DFT results

Cu2O3 (#167) was studied in r²SCAN and PBEsol+U, where its maximum polar LO phonon wavenumber equals 529 cm⁻¹.
Mn3TeO6 (#148) was studied in r²SCAN+U and HSE06, where its maximum polar LO phonon wavenumber equals 725 cm⁻¹.
Within r²SCAN+U and HSE06, YNiF5 (C2/c) is found to have a maximum polar LO phonon wavenumber of 639 cm⁻¹.
Within r²SCAN+rVV10 and HSE06, C7H7ClCoN2O4 (#15) is found to have a maximum polar LO phonon wavenumber of 3273 cm⁻¹.
Sr2TmTaO6 (#14) was studied in r²SCAN, where its maximum polar LO phonon wavenumber equals 707 cm⁻¹.
Within r²SCAN and r²SCAN+rVV10, Ni2PtS6 (#12) is found to have a maximum polar LO phonon wavenumber of 379 cm⁻¹.
Within r²SCAN, Ba4HfO6 (R-3c) is found to have a maximum polar LO phonon wavenumber of 506 cm⁻¹.
SrCaZnSbAs (Cmc21) was studied in r²SCAN and r²SCAN+rVV10, where its maximum polar LO phonon wavenumber equals 236 cm⁻¹.
Sr2ZnMoO6 (I4/m) was studied in r²SCAN, where its maximum polar LO phonon wavenumber equals 751 cm⁻¹.
CsSiB3O7 (#33) was studied in r²SCAN, where its maximum polar LO phonon wavenumber equals 1548 cm⁻¹.
Within r²SCAN+U and HSE06, Mg14CoFeO16 (P4/mmm) is found to have a maximum polar LO phonon wavenumber of 704 cm⁻¹.
Within r²SCAN+U and HSE06, Mg3Mn2O8 (#64) is found to have a maximum polar LO phonon wavenumber of 916 cm⁻¹.